Calculated properties

ωB97M-V//PBE0-D3(BJ) run on the gas-phase reaction WF5Cl → WF5 + Cl finished: bond dissociation energy at 298 K (as an enthalpy) = 305.8 kJ/mol, Gibbs free energy of reaction at 298 K and 1 bar = 258 kJ/mol, Gibbs free energy of reaction at 500 K and 1 bar = 226 kJ/mol, Gibbs free energy of reaction at 700 K and 1 bar = 195 kJ/mol
r2SCAN+rVV10 run on P42/nmc tetragonal ZrO2, Y on 6.25% of cation sites, compensating O vacancies on 1.56% of O sites, on a (111) polar-phase template at +3% epitaxial strain, in its own energetically favored orientation, one Zr30Y2O63 quasirandom configuration (remark: the tetragonal cell is distorted, and is tetragonal only on average) finished: effective coordination number of yttrium = 7.4, average first-shell bond length of Y = 2.330 Å, effective coordination number of zirconium = 6.3, average first-shell bond length of Zr = 2.144 Å, effective coordination number of oxygen = 3.2, average first-shell bond length of O = 2.153 Å
r2SCAN+rVV10 run on Co native oxide surface model: wurtzite CoO(0001), 5.7 OH/nm², all bridging, 3-hexyne adsorbed, in-plane cell area 1.40 nm² (remark: not checked against measurements) finished: molecular adsorption energy (negative if bound) = -0.75 eV
r2SCAN run on Cl substituting for Al at the Σ5 (210)[001] symmetric tilt grain boundary in RuAl with the CsCl structure, Al substitutional site, 2.1 Å off the boundary plane, 1 solute/1.19 nm² (remark: not checked against measurements) finished: E_seg relative to a substitutional site in bulk RuAl (negative if bound) = -0.49 eV
r2SCAN ΔSCF on r2SCAN+rVV10 geometries run on dimerized Si(100) (2×1) with a monolayer of F, one on each dimer atom, C atom (in C5H13AlO; bonded to 3 H and C; one of 2 alike) of reacted AlMe2(OiPr) (turned into C5H13AlFO (with F from the slab, on Si)), adsorption density 0.85 nm⁻² (remark: its lab check passed, but had no case like this; other products may be lower) finished: EB(C 1s) (adsorbate-free surface E_vac = 0, calibrated to one experimental line) = 290.79 eV
r2SCAN + spin-orbit coupling + Boltzmann transport with a constant mean free path run on cubic lithium copper germanide (LiCu2Ge) (Fm-3m), at the r2SCAN equilibrium geometry (remark: the same calculation in r2SCAN missed its lab check) finished: Hall carrier concentration nH at 295 K (from the magnitude of the mean RH) = 3.92 ×10²² cm⁻³, 295 K Hall mobility per nm of MFP = 1.70 cm²/(V s)
scalar-relativistic CCSD(T) run on neutral Ga atom interacting with a neutral Pd atom in vacuum, most stable electronic state found, E = 0 for the dissociated atoms (remark: not checked against measurements) finished: E_int at R = 1.3 Å = 36.45 eV, E_int at R = 1.4 Å = 21.56 eV, E_int at R = 1.5 Å = 12.19 eV, E_int at R = 1.6 Å = 6.274 eV, E_int at R = 1.8 Å = 0.243 eV, E_int at R = 2 Å = -1.946 eV
r2SCAN run on Ni substituting for Sc at the Σ5 (210)[001] symmetric tilt grain boundary in L12 Al3Sc, 0.89 solute atoms per nm² finished: minimum Ni-Al internuclear distance = 2.42 Å, minimum Ni-Sc internuclear distance = 2.69 Å, solute-induced expansion normal to the boundary (relative to the clean boundary) = -0.03 Å